{"compound": "monoclinic Co4HfZrSi4", "space_group": "C2/m, No. 12", "system": "(010) surface plane, 3.7 Å thick layer", "method": "r2SCAN", "remark": "doubtful: it includes the strain energy of another functional's geometry", "specific surface energy [J m-2]": 2.6}
{"compound": "monoclinic CsGeBr2Cl", "space_group": "Cm, No. 8", "system": "(010) surface plane, 12.0 Å thick layer", "method": "rSCAN", "remark": "doubtful: it includes the strain energy of another functional's geometry", "specific surface energy [J m-2]": 0.1}
{"compound": "TiGeSi", "space_group": "P2/c", "system": "(001) surface, 6.1 Å film", "method": "PET-OMat-S (machine-learned potential)", "specific surface energy [J m-2]": 1.5}
{"compound": "monoclinic TiTaSi4", "space_group": "C2/m, No. 12", "system": "(100) surface plane, 6.8 Å thick layer", "method": "PET-OMAD-S (machine-learned potential)", "specific surface energy [J m-2]": 1.5}
{"compound": "Na3In2CoO6", "space_group": "C2/m", "system": "(010) surface, 9.4 Å film", "method": "r2SCAN", "specific surface energy [J m-2]": 1.5}
{"compound": "rhombohedral ordered Cd0.2Zn0.8Te", "space_group": "R3m, No. 160", "system": "(11-20) surface plane, 8.7 Å thick layer", "method": "PET-OMAD-S (machine-learned potential)", "specific surface energy [J m-2]": 0.3}
{"compound": "tetragonal IrCuAl2", "space_group": "P4/mmm, No. 123", "system": "(110) surface plane, 6.3 Å thick layer", "method": "PBEsol", "specific surface energy [J m-2]": 1.6}
{"compound": "rhombohedral In2CTe", "space_group": "R3m, No. 160", "system": "(11-20) surface plane, 7.9 Å thick layer", "method": "PBEsol", "specific surface energy [J m-2]": 0.5}
{"compound": "Rh2SiGe", "space_group": "Pmc21", "system": "(010) surface, 19.3 Å film", "method": "LDA", "remark": "doubtful: it includes the strain energy of another functional's geometry", "specific surface energy [J m-2]": 2.6}
{"compound": "rock salt lanthanum antimonide", "space_group": "Fm-3m, No. 225", "system": "(001) surface plane, 9.7 Å thick layer", "method": "PBE", "specific surface energy [J m-2]": 0.5}
{"compound": "tetragonal LaCo2B2", "space_group": "I4/mmm, No. 139", "system": "(100) surface plane, 5.3 Å thick layer", "method": "vdW-DF2", "remark": "doubtful: it includes the strain energy of another functional's geometry", "specific surface energy [J m-2]": 1.9}
{"compound": "NbNO", "space_group": "I41md", "system": "(110) surface, 8.4 Å film", "method": "LAK", "remark": "doubtful: it includes the strain energy of another functional's geometry", "specific surface energy [J m-2]": 1.4}